First-principles data

r2SCAN+SOC run on FeCaP (space group P4/nmm) finished: spin magnetization = 0.65 T
r2SCAN meta-GGA run on Sc5Si3 (space group P63/mcm) finished: compression modulus = 92 GPa
r2SCAN+rVV10 run on Pt2Sr3Sb4 (space group C2/m) finished: maximum ρλ over the transport axes = 56.7 ×10⁻¹⁶ Ω m²
r2SCAN meta-GGA run on RuNbAs (space group Pnma) finished: imaginary part of the interband dielectric function at 3 eV = 19, imaginary part of the interband dielectric function at 5 eV = 10
r2SCAN meta-GGA run on Al5Ag3Ba2 (space group Ibam) finished: 5d-projected local density of states at the Fermi level per eV per barium atom = 0.60, 4d-projected local density of states at the Fermi level per eV per silver atom = 0.062, 3p-projected local density of states at the Fermi level per eV per aluminum atom = 0.52
r2SCAN meta-GGA run on RhCoYGe2 (space group I-4m2) finished: intraband plasma frequency = 3.46 eV, square root of the mean-square Fermi velocity = 4.04 ×10⁵ m/s, bulk resistivity × electron mean free path = 17.3 ×10⁻¹⁶ Ω m², lowest free-carrier plasma energy = 3.22 eV, maximum plasma frequency = 3.91 eV, best-axis ρλ = 14.7 ×10⁻¹⁶ Ω m²
r2SCAN meta-GGA run on Au4CaAs2 (space group R-3m) finished: theoretical band gap with SOC = 0.00 eV
r2SCAN meta-GGA run on CrOSe (space group C2/m) finished: ΔEf = -1.4 eV/atom
r2SCAN+rVV10 run on C4H3Br3N2 (space group P-1) finished: hole mass 20° off [110] = 2.9 mₑ, hole mass 22° off [1−10] = 4.8 mₑ
r2SCAN meta-GGA run on SnGa4Au3La2 (space group P-4m2) finished: imaginary part of the interband dielectric function at 0.5 eV = 61, imaginary part of the interband dielectric function at 0.75 eV = 32, imaginary part of the interband dielectric function at 1 eV = 24, imaginary part of the interband dielectric function at 1.25 eV = 25, imaginary part of the interband dielectric function at 1.5 eV = 23, imaginary part of the interband dielectric function at 2 eV = 22
r2SCAN+rVV10 run on C15H11NO2 (space group P21) finished: ΔE(VB1–VB2) = 0.00 eV
r2SCAN meta-GGA run on Sn3AgPt4Sr2 (space group P-4m2) finished: σ_abs/V for a small spherical nanoparticle in water at λ = 400–700 nm = 27 μm²/μm³, σ_abs/V for a small spherical nanoparticle in water at λ = 700–1350 nm = 6.3 μm²/μm³